With ωB97M-V with measured sublimation enthalpies, we obtain for the reaction Ru(CH2CHCHCH2)(PhEt)(g) + 32/3 O3(g) → Ru(s) + 12 CO2(g) + 8 H2O(g) (PhEt: ethylbenzene) (remark: this method missed its lab check) a ΔrH(298 K) of -90.14 eV.

With CCSD(T) with measured sublimation enthalpies, we obtain for the reaction MoCp2Cl2(g) + 5/4 HCOOH(g) → Mo(s) + 7/4 CpH(g) + 5/2 CO(g) + 2 HCl(g) a ΔrH(298 K) of 2.42 eV.

Calculations on the gas–solid reaction WCl5(g) + 5 Zn(C2H5)2(g) → W(s) + 5 Zn(C2H5)Cl(g) + 5 C2H4(g) + 5/2 H2(g), written per WCl5 molecule with ωB97M-V with measured sublimation enthalpies (remark: this method missed its lab check) yield a ΔrH(298 K) of -1.58 eV.